DFT results

compound  space group  case  functional  remark  result
C54 TiGe2  -  -  r2SCAN+SOC  -  average DOS within approximately ±0.2 eV of the Fermi level 0.330 states/eV per atom
Fe7Ga  I4/mmm  -1.5% biaxial strain in the (110) plane  DFT-HSE06  -  average DOS within approximately ±0.2 eV of the Fermi level 0.375 states/eV per atom; spin polarization near EF -37.41 %; maximum local spin moment 3.104 Bohr magnetons; E_strained − E_unstrained -2.562 meV/atom; direction-averaged in-plane stress σip (positive for tension) 0.683 GPa
Mo2Si  I4/mcm  [100]–[001] shear strain: +1.8%  DFT (LDA)  -  average DOS within approximately ±0.2 eV of the Fermi level 0.790 states/eV per atom
L12 CrPd3  Pm-3m  -  MVS  not the ground state  average DOS within approximately ±0.2 eV of the Fermi level 1.525 states/eV per atom; average vF 2.443 10⁵ m/s; spin polarization near EF 54.77 %; maximum local spin moment 3.568 Bohr magnetons
Si4C3Ge  P-43m  under an applied pressure of 3 GPa  HSEsol  -  average DOS within approximately ±0.2 eV of the Fermi level 0.067 states/eV per atom
La4O  Pm-3m  -0.8% biaxial strain in the (110) plane  r2SCAN+D4  -  average DOS within approximately ±0.2 eV of the Fermi level 1.048 states/eV per atom; E_strained − E_unstrained 1.100 meV/atom; direction-averaged in-plane stress σip (positive for tension) -0.802 GPa
MgY2In  Fm-3m  on the lattice of MgSc2In  DFT-HSE06  -  average DOS within approximately ±0.2 eV of the Fermi level 0.418 states/eV per atom; average vF 4.124 10⁵ m/s
ZrVSn  I4/mmm  -  r2SCAN+SOC  -  average DOS within approximately ±0.2 eV of the Fermi level 0.579 states/eV per atom
BaSrMg4  Imm2  on the lattice of BaSrAl4  DFT-r2SCAN  -  average DOS within approximately ±0.2 eV of the Fermi level 0.696 states/eV per atom; orientationally averaged unscreened plasma frequency 3.269 eV; direction-averaged ρλ 21.74 10⁻¹⁶ Ω m²
IrLa  Cmcm  -  HISS+SOC  -  average DOS within approximately ±0.2 eV of the Fermi level 0.178 states/eV per atom; average vF 2.860 10⁵ m/s
ordered SrGa0.5Al3.5  P-4m2  -  DFT-PBEsol  -  average DOS within approximately ±0.2 eV of the Fermi level 0.236 states/eV per atom
LuLaP2  P4/mmm  -  WC  -  average DOS within approximately ±0.2 eV of the Fermi level 0.116 states/eV per atom
Al5AgTi4  P4/mmm  using the Ni4AgAl5 cell parameters  LDA (VWN)  -  average DOS within approximately ±0.2 eV of the Fermi level 0.592 states/eV per atom
Ta2Hf2CN3  Pmmm  -  rev-vdW-DF2  -  average DOS within approximately ±0.2 eV of the Fermi level 0.332 states/eV per atom
Al5TaTi2  I4/mmm  -  DFT (LDA)  -  average DOS within approximately ±0.2 eV of the Fermi level 0.606 states/eV per atom
Ni2PtMo  Pmm2  -  revTPSS  -  average DOS within approximately ±0.2 eV of the Fermi level 1.135 states/eV per atom; average vF 2.585 10⁵ m/s
Mn2B  I4/mcm  (100) biaxial strain, ε = -1%  DFT-r2SCAN  -  average DOS within approximately ±0.2 eV of the Fermi level 0.738 states/eV per atom; E_strained − E_unstrained 3.205 meV/atom; direction-averaged in-plane stress σip (positive for tension) -6.208 GPa
Nb2V3Fe  R-3m  -1.5% biaxial strain in the (0001) plane  DFT-r2SCAN  -  average DOS within approximately ±0.2 eV of the Fermi level 0.863 states/eV per atom; E_strained − E_unstrained 5.848 meV/atom; direction-averaged in-plane stress σip (positive for tension) -4.210 GPa
Zn3CuIr2  Cmmm  using the Ir2AuZn3 cell parameters  SCAN  -  average DOS within approximately ±0.2 eV of the Fermi level 0.220 states/eV per atom
Ag3CuAl2  P3m1  -  r2SCAN+SOC  -  average DOS within approximately ±0.2 eV of the Fermi level 0.249 states/eV per atom
L12 PdNi3  -  -  DFT-PBEsol  -  average DOS within approximately ±0.2 eV of the Fermi level 1.650 states/eV per atom; spin polarization near EF -80.12 %; maximum local spin moment 0.703 Bohr magnetons
NbW4C5  Amm2  -  HSEsol  -  average DOS within approximately ±0.2 eV of the Fermi level 0.267 states/eV per atom
TiSiSb  P4/nmm  -  DFT-r2SCAN  -  average DOS within approximately ±0.2 eV of the Fermi level 0.428 states/eV per atom; orientationally averaged unscreened plasma frequency 4.032 eV; intraband plasma frequency ωp (E ∥ ab) 4.584 eV; c-axis Drude plasma frequency 2.600 eV; direction-averaged ρλ 16.12 10⁻¹⁶ Ω m²; basal-plane ρλ 12.56 10⁻¹⁶ Ω m²
AuAl  P213  -  r2SCAN+SOC  -  average DOS within approximately ±0.2 eV of the Fermi level 0.169 states/eV per atom
Au5Ge  C2/m  -  BEEF-vdW  doubtful: it relaxed to a cell whose proportions differ from the given one's by over 8%  average DOS within approximately ±0.2 eV of the Fermi level 0.332 states/eV per atom
Ga2PdAgTi2  P-6m2  under an applied pressure of 12 GPa  rev-vdW-DF2  -  average DOS within approximately ±0.2 eV of the Fermi level 0.690 states/eV per atom
PdNb3  Pm-3n  -  DFT-HSE06  -  average DOS within approximately ±0.2 eV of the Fermi level 0.877 states/eV per atom
CaNaRb2F6  Fm-3m  under an applied pressure of 12 GPa  DFT (LDA)  doubtful: a missing or small moment may come from starting with too little spin, or none  average DOS within approximately ±0.2 eV of the Fermi level 1.699 states/eV per atom
GaCo  P2_13  -  DFT-HSE06  -  average DOS within approximately ±0.2 eV of the Fermi level 0.378 states/eV per atom; spin polarization near EF -37.99 %; maximum local spin moment 1.688 Bohr magnetons
Al2TaTi3C2  P3m1  -  DFT-PBEsol  -  average DOS within approximately ±0.2 eV of the Fermi level 0.361 states/eV per atom
WNbCN  Pmn2_1  -  LAK  -  average DOS within approximately ±0.2 eV of the Fermi level 0.099 states/eV per atom
Y2InS  R-3m  -  r2SCAN+rVV10  -  average DOS within approximately ±0.2 eV of the Fermi level 0.451 states/eV per atom